DFT results

| compound | space group | system | method | remark | result |
|---|---|---|---|---|---|
| β-Si3N4(0001) with 6.0 NH2 and 6.0 NH per nm² | - | band of the rock of NH2 bonded to Si (the 2nd highest in wavenumber of 3 such; one mode per cell) at the reacting site before the step N-H* + N-Hf(NH2)3* → (N)2Hf(NH2)2* + NH3 (earlier: HfCl4 binds at N-H and loses Cl as HCl, then NH3 replaces the grafted group's Cl with NH2, releasing HCl (three times)), 1.5 nm² cell | DFT-PBEsol | not checked against measurements; rough, from few k-points | IR band intensity per simulation cell (sum over both field directions parallel to the surface) 27 km/mol |
| O vacancy plus S close to the interface between amorphous SiO2 and a MoS2 monolayer | - | 1.8 Å deep in a-SiO2, measured from interface 1 | r2SCAN+rVV10 | one site in one model; shallow levels aren't counted | energetically favoured defect charge q throughout the energy gap of single-layer MoS2 0.00 e |
| (100) facet of δ-ZnCl2 | - | ligand transfer Cl* + Sn(acac)2 → acac* + SnCl(acac), which hands acac to a top Zn atom (originally bonded to 4 Cl), surface unit cell of 1.82 nm² | ωB97M-V//r2SCAN+rVV10 | not checked against measurements; the product has a lower form | reaction energy from the separated reactants to the separated products 0.32 eV |
| bare Mo(110) surface | - | O atom (bonded to C, and to Mo of the surface; one of 2 alike) of intact adsorbed dicobalt hexacarbonyl tert-butylacetylene, θ = 0.65 nm⁻² | RPBE ΔSCF on r2SCAN+rVV10 geometries | not checked against measurements; partly dissociated, with a bond stretched by over 18% | ΔE_B(O 1s) + Φ(adsorbate-free surface), relative to gaseous Co2(CO)6(HC≡CtBu), O bonded to C -4.13 eV |
| 2D MoS2 monolayer with one top S in 16 removed | - | etch step XeF2(g) → F (held as an anion, near the surface but with no covalent bond to it) + F (on 3 Mo) + Xe (near the surface, with no covalent bond to it) (XeF2 breaking its Xe-F bond), 1.40 nm² supercell | r2SCAN+rVV10 | - | ΔZPE of reaction, from isolated reactants to product -0.01 eV |
| α-cristobalite SiO2(101) with a single-silanol density of 4.9 nm⁻² | - | reaction O-GaEt2* + NH2 → O-GaEt(CH2CH2)* + NH3 (hydrogen abstraction by a radical; following O-H* + GaEt3 → O-GaEt2* + C2H6; the grafted Ga is bonded to one O and one OH of the surface), 1.63 nm² surface cell | transition-state theory on HSE06-D3(BJ)//r2SCAN+rVV10 | not checked against measurements; depends by tenths of an eV on whether the radical is hydrogen-bonded; depends on whether the radical takes a hydrogen bond | decadic logarithm of the unimolecular rate constant (s⁻¹) for reaction of the adsorbed complex at 400 °C 10.2 |
| ZB GaAs | - | interstitial Ta atom, charge +1, spin 1, about C3v symmetry, nucleus: Ta with 4 Ga at 2.52 to 2.70 Å and 6 As at 2.83 to 2.89 Å, part of the defect and with the most spin | DD-PBE0 on HSE06 geometries | - | spin density integrated over the atom's Voronoi cell 1.157 electrons |
| InP | F-43m | In vacancy at the P-core 30° Shockley partial, Burgers vector 1/6⟨112⟩, line along ⟨110⟩, glide plane (111), core structure: glide set, with its core atoms paired along the line, one defect per 16.7 Å of line | DFT-r2SCAN | a neighbour fills the vacancy at the core or in the bulk | distance of the lowest-energy site from the dislocation core centre, charge state +1 0.6 Å |
| CCCHCC on Al/Co-terminated CoAl(110) with 4.4 preadsorbed O atoms/nm² | - | 0.91 nm² surface supercell | r2SCAN+rVV10//rev-vdW-DF2 | the same calculation in rev-vdW-DF2 missed its lab check on clean surfaces; the layer rearranges into a lower form than its reference; the slab's lower magnetic state isn't used | E_f (vs. CH4(g), H2(g)) 7.37 eV; shift in adsorption energy vs. the clean surface (positive if weaker) -0.11 eV |
| CH3CH2I* → CH3CHI* + H* on Rh(111) at a MeCp precoverage of 1.9 nm⁻² | - | 1.57 nm² surface supercell | rev-vdW-DF2 | this method missed its lab check on clean surfaces' barriers; only an estimate, as no saddle converged; further bonds break past the saddle; the top lies below the separated reactants or products | energy barrier for the surface reaction from the adsorbed initial state 0.37 eV |
| amorphous In-Ga-Zn oxide (In:Ga:Zn = 2:1:1) | - | In atom (bonded to 6 O at 2.11 to 2.25 Å), defect-free, quenched sample 8 | DFT-r2SCAN | such values missed their lab check, which had only other elements; a learned potential made the glass | nuclear quadrupole interaction constant C_Q(¹¹⁵In) 102 MHz; EFG tensor asymmetry 0.88 |
| Sn(C2H6O7P2)(OH)(H2O)⁻ (aq) | - | distorted seesaw, singlet, ligand bound by 2 phosphoryl O, protonated at alcohol O and phosphoryl O ×2; ligand, in any protonation state: 1-hydroxyethane-1,1-diphosphonate | B3LYP-D4/C-PCM with no outer waters | - | max. harmonic vib. freq. 3834 cm^-1 |
| V2AlC | P63/mmc | MAX phase, shear system (10-10)[-12-10], all other stress components held at zero | DFT-PBEsol | - | true shear stress τ at γ = 21% 23.6 GPa; true shear stress τ at γ = 24.5% 24.9 GPa; true shear stress τ at γ = 28% 24.2 GPa |
| a regular Ga-O bond near the interface of SiO2 on the polar faces of GaN | - | 0.0 Å into the GaN from interface 1, the Ga face, (0001), of GaN against SiO2, total charge 0, reaction: Ga-O + H2 → Ga-H + H-O | DFT-HSE06 | one path at one site in one model; an end point may not be fully relaxed; not checked against measurements | forward activation energy 0.09 eV; barrier height for the reverse reaction 0.99 eV; ΔE = E_final − E_initial -0.90 eV |
| HfZrO4 | Pc | Ta-H pair (Ta_Hf–H_i), polar orthorhombic phase, Hf and Zr in alternate (001) planes, charge -1, spin 1/2, about C1 symmetry, nucleus: Zr with 7 O at 2.03 to 2.27 Å, 3.42 Å from the atom with the most spin | PBEsol on HSE06 geometries | not checked against measurements | ⁹¹Zr quadrupole coupling constant C_Q 26.8 MHz |
| amorphous oxide of In and Ga in the atomic ratio 2:1 | - | Ga atom (bonded to 5 O; 3.71 Å from the defect) at an O vacancy holding one H (charge -1; as H on metal; the missing O was bonded to 2 In and 2 Ga; nearest metals In at 1.9 Å, Ga at 1.9 Å, Ga at 2.1 Å, In at 2.6 Å and Ga at 3.5 Å) | HSE06 on r2SCAN geometries | such values missed their lab check; a learned potential made the glass; metals trap two of the electrons, and in HSE06 such forms are almost never as stable as charge +1 | C_Q (e²qQ/h) of ⁷¹Ga 28.0 MHz |
| wurtzite AlN | P63mc | S-Zr pair (S_N–Zr_Al), lowest formation energy configuration for each q | DD-r2SCAN | not checked against measurements | V_rel (q = -1, E_F = VBM) 23.5 Å^3; trace of the relaxation volume tensor for q = -1, E_F at the CBM 16.5 Å^3; dE_f/dε_∥ ((001) biaxial strain, tension positive, charge state -1, E_F = E_VBM) -570 meV/%; minimum ∂E_form/∂ε over orientations, uniaxial tension along [100] with lateral relaxation, charge state -1, Fermi level at E_v -216 meV/%; max. dE_f/dε over orientations (uniaxial stress ∥ [100], tensile ε > 0, q = -1, E_F = E_VBM) -196 meV/% |
| aqueous cleavage of the Sn-O bond of Sn(OH)3-OGa(OH)2(H2O) (a cluster model of an oxide of In, Ga, Zn or Sn, such as IGZO or ITO) by H2O2 (keeping its O-O bond) | - | with 3 extra explicit water molecules and 1 M etchant, route where the new group first attaches to the metal | ωB97M-V/C-PCM//B3LYP-D4 | this method missed its lab check; includes the metal's uptake of water; the metal may hold too few waters; forms with a further bridge, which can be much lower, were left out | relative free energy of the product complex (PC) at 25 °C, with the sum of the isolated reactants set to zero -46.5 kJ/mol |
| V2N | P-31m | vacancy-assisted Fe migration, substitutional on the V site, paired with a V vacancy, chemical potentials limited by the elemental phases or spontaneous vacancy formation, competing compounds neglected | optB86b-vdW on r2SCAN geometries | the same calculation in r2SCAN missed its lab check; diffusion in real samples may be far faster | V-rich activation energy for diffusion via equilibrium vacancies 4.93 eV; N-rich activation energy for diffusion via equilibrium vacancies 3.29 eV |
| excess boron atom in a-Ti42Si8N50 | - | mean across supercells, quantum tunneling not included | PBEsol + harmonic transition-state theory on rescaled r2SCAN geometries and vibrations | not checked against measurements; a most stable site has a host atom moved to another place, and a lower one may have been missed; mostly host atoms move at a saddle, so the prefactor is poor; the glass itself settled at a site, which makes this unsure; a cell of the glass isn't fully settled; the settled glass's own saddles weren't calculated, which makes the barrier unsure; an unconverged hop may be higher; for H in metallic glasses such barriers are mostly above the measured ones; a learned potential made the glass; may be off by several orders of magnitude | decimal logarithm of diffusivity D in m²·s⁻¹ at T = 25 °C -56.2; decimal logarithm of diffusivity D in m²·s⁻¹ at T = 100 °C -46.2; decimal logarithm of diffusivity D in m²·s⁻¹ at T = 400 °C -28.6 |
| alpha-Al2O3 | R-3c | Tc substituting for Al, spin magnetic moments of 2 and 1 μB in charge states 0 and -1, respectively | DD-r2SCAN | such values missed their lab check | emission FWHM at 0 K for electron capture in charge state 0 0.74 eV; full width at half maximum of the emission band at 0 K for hole capture at charge -1 0.74 eV |
| Ag(C3H3N2)2⁻ (aq) | - | linear, singlet, ligand bound by 2 ring N; ligand, in any protonation state: imidazole | B3LYP-D4/C-PCM with no outer waters | - | zero-point energy correction 314.5 kJ/mol; coordination number of Ag 2 |
| Zn/Si co-substituted wurtzite AlN with cation-site fractions of 16.7% Zn and 16.7% Si | - | (0001) film under 0% biaxial strain, one quasirandom Al32Zn8Si8N48 supercell, lowest of the unconstrained polarization-reversal paths found, 48 f.u. reversed | DFT (LDA) | not checked against measurements | polarization switching barrier 94.0 meV per formula unit |
| amorphous oxide with a metal composition of In:Ga:Zn = 5:1:6 | - | O atom (bonded to 4 Zn; 3.88 Å from the defect) at interstitial H (charge +1; as a hydroxyl; nearest metals Zn at 2.4 Å, Ga at 2.5 Å, In at 2.7 Å, In at 2.7 Å and In at 3.0 Å) | LAK on r2SCAN geometries | such values missed their lab check; a learned potential made the glass; includes a lasting rearrangement of the glass | NQCC C_Q for ¹⁷O 2.46 MHz |